Simulation summary

formula; symmetry; case; functional; remark; net spin moment of the cell [μB]; largest spin moment on one atom [μB]
Be2SSe; #122; arsenic-for-sulfur substitution, 1 of 8 replaced; r²SCAN; doubtful; 0.330; 0.100